formula & space group & system & functional & site spin magnetisation (Voronoi-cell integration) [electrons] \\
\hline
hexagonal lanthanum oxide & P-3m1, No. 164 & N_O-Y_La pair, charge 0, spin 1/2, on the O site with 6 La at a mean 2.73 Å, about Cs symmetry, nucleus: La with 6 O at 2.36 to 2.72 Å and 1 N at 2.71 Å, 2.71 Å from the atom with the most spin, mean of 2 alike & r²SCAN on HSE06 geometries & 0.011 \\